Simulation summary

formula  system  functional  remark  bond distance of the new Cl-Ge bond in the product state [Å]  bond distance of the new B-Ge bond in the product state [Å]
otherwise clean Ge(001)-2×1  reaction BCl2* → BCl* + Cl* (decomposition of an adsorbed fragment; the group's Cl moves to a surface Ge atom that is three or more bonds from its site, and its B atom bonds to a surface Ge atom that is bonded to its site) at neighbouring atoms of two dimers in one row (Ge-BCl2 and Ge-Cl), 2.56 nm² cell  r2SCAN+rVV10  other bonds change too  2.18  2.00